Computed values

Within PBE0-D3(BJ)//ωB97X-D3(BJ), the removal of one fluorine atom from an isolated GeF4(NH3) molecule to leave GeF3(NH3) (remark: not checked against measurements) is found to have a bond cleavage energy at 0 K of 5.16 eV.
Within LAK on r²SCAN geometries, SiGe:C (F-43m, N_C = 3.7×10²⁰ cm⁻³, 1.56% of Ge sites) (ordered alloy supercell, periodic charge-neutral doping, pristine r2SCAN lattice constants, SOC not included) (remark: not checked against measurements) is found to have a L-valley energy relative to the conduction band minimum in the undoped host of 0.451 eV and a change in L-valley energy upon doping, measured from the conduction band edge of -0.010 eV.
Within ωB97M-V//ωB97X-D3(BJ), the gas-phase dissociation HfCp2(OH)2⁻ → HfCp2(OH)⁻ + OH (remark: not checked against measurements; more diffuse functions might bind the anion more; the ion is at best metastable) is found to have a ΔE_diss(0 K) of 4.39 eV.
Er-doped polar orthorhombic ZrO2 (Pca2₁) with Er on 6.25% of cation sites and charge-compensating vacancies on 1.56% of O sites (at zero stress, one Zr30Er2O63 SQS realization, spatially uniform switching, roles of polar and spacer layers exchanged) was studied in HSE06 on r²SCAN+rVV10 geometries (remark: not checked against measurements), where its polarization switching barrier equals 32.7 meV per formula unit.
One CO2 molecule in densified amorphous SiO2 (at one cell's bottleneck, in a ring of 9 Si and 9 O atoms, centred 1.87 Å from the nearest atom of the undisturbed glass, closest contact O to O 2.25 Å, at the transition state) was studied in r²SCAN+rVV10 (remark: the glass is a bond-switching model), where its overall charge on the molecule by Bader partitioning equals -0.07 e, its maximum intramolecular bond distance equals 1.164 Å, its maximum displacement d_max of any glass atom equals 0.50 Å and its E_strain (glass) equals 1.21 eV.
surface decomposition of CHNH2* to CHNH* + H* on the Al termination of Al3Ti(110) was studied in r²SCAN+rVV10//rev-vdW-DF2 (remark: not checked against measurements), where its energy change of the surface reaction, each species adsorbed on its own equals -0.23 eV.
Within r²SCAN+rVV10, the reaction Zn(CH3)2(g) → ZnCH3* + CH3* (dissociative adsorption; ZnCH3 goes to the As atom and CH3 to the Ga atom) at two bonded surface atoms (bare Ga and bare As) on clean GaAs(110) (1.35 nm² cell) is found to have a zero-point energy correction to the activation energy from the adsorbed state of 0.00 eV, a zero-point correction to ETS, with the separated reactants as the zero of energy of 0.03 eV, a ZPE(adsorbed state before reaction) − ZPE(separated reactants) of 0.03 eV and a zero-point correction to ΔE_rxn, from the separated reactants to the product of 0.06 eV.
Within HISS, F occupying the oxygen site in underdense a-InGaZnO4 (ρ = 4.75 g cm⁻³) (Fermi energy at the conduction band edge, ½F2 and ½O2 reference states, O site formerly bound to Ga (1.83 Å), Zn (2.00 Å), In (2.06 Å)) (remark: a learned potential made the glass; not checked against measurements; one site in one model; includes a lasting rearrangement of the glass) is found to have an E_form, charge state -1 of -0.26 eV.
Within HSE06 ΔSCF on r²SCAN+rVV10 geometries, an In atom (in CH5InN; bonded to N and C, and to 3 N of the surface) of the adsorbed product of the step N-InMe2* + NH3 → N-InMe(NH2)* + CH4 (earlier: InMe3 binds at N-H and loses Me as CH4) on (0001) face of beta-Si3N4 bearing 6.0 NH2 and 6.0 NH species per square nanometre (surface concentration Γ = 0.67 nm⁻²) (remark: not checked against measurements; the product may have lower forms) is found to have a ΔBE(In 3d5/2) vs. In bonded to 3 C in InMe3(g) of -2.48 eV.
An O atom (bonded to C, and to Hf of the surface) of intact adsorbed HCOOH on bare (-111) surface of monoclinic HfO2 (surface concentration Γ = 0.76 nm⁻²) was studied in HSE06 ΔSCF on r²SCAN+rVV10 geometries (remark: its lab check passed, but had no case like this; at best metastable, as a reacted form is lower), where its O 1s core ionization energy (relative to the vacuum level of the surface with no adsorbate, calibrated using one experimental peak) equals 536.32 eV and its O 1s core-level shift with respect to the substrate line equals 0.83 eV.
the reaction Ru(CH2CHCHCH2)(PhEt)(g) + 12 O2(g) → Ru(s) + 12 CO2(g) + 8 H2(g) (PhEt: ethylbenzene) was studied in RPBE//rev-vdW-DF2 (remark: this method missed its lab check, putting depositions too far uphill), where its ZPE-uncorrected reaction energy (electronic energies only) equals -47.05 eV, its ΔG_rxn (200 °C, each gas at 1 bar) equals -51.88 eV, its ΔG_rxn (300 °C, each gas at 1 bar) equals -52.66 eV and its ΔG_rxn (400 °C, each gas at 1 bar) equals -53.46 eV.
Within RPBE + defect scattering theory, the O_{i} defect in cubic Nb3Al (Pm-3n) (remark: not checked against measurements; the lattice has imaginary phonons in one or more functionals; may not be converged with the cell's size; may depend on the cell's size) is found to have a residual resistivity per atomic percent in the dilute limit of 53.5 μΩ cm per at.%.
NH3 adsorbed on OH-terminated amorphous Al2O3 (7.2 OH nm⁻²) (0.90 intact molecules per nm²) was studied in HSE06-D3//r²SCAN+rVV10 (remark: not checked against measurements; one small patch, and a learned potential made the glass; the surface is metastable, as it has a lower form), where its adsorption energy E_ads (negative = exothermic) equals -1.18 eV.
Within DD-r²SCAN, interstitial Ir in diamond cubic Si (Fd-3m) (net spin 1 μB at charge 0 and 0 μB at charge -1) is found to have an acceptor ionization energy (0/1-) of 0.61 eV and an acceptor level (0/1-) below Ec of 0.54 eV.
Within ωB97M-V//r²SCAN+rVV10, atomic N adsorbed on hydroxylated hexagonal La2O3(0001), with 10.0 OH per nm² (coverage 0.83 per nm²) (remark: not checked against measurements; one of several forms of this termination; the surface is metastable, as it has a lower form; a bond of the surface opens) is found to have an adsorption energy E_ads (negative = exothermic) of -1.78 eV and an energy of adsorption from half an isolated N2 molecule of 3.23 eV.
orthorhombic ZrCoP (Pnma) (r²SCAN geometry, b < a < c setting) was studied in LAK, where its specific Sharvin conductance, (001) plane equals 0.0597 ×10¹⁵ S/m², its specific Sharvin conductance, (100) plane equals 0.0480 ×10¹⁵ S/m², its specific Sharvin conductance, (010) plane equals 0.0757 ×10¹⁵ S/m², its specific Sharvin conductance, (110) plane equals 0.0709 ×10¹⁵ S/m², its specific Sharvin conductance, (101) plane equals 0.0569 ×10¹⁵ S/m² and its specific Sharvin conductance, (011) plane equals 0.0731 ×10¹⁵ S/m².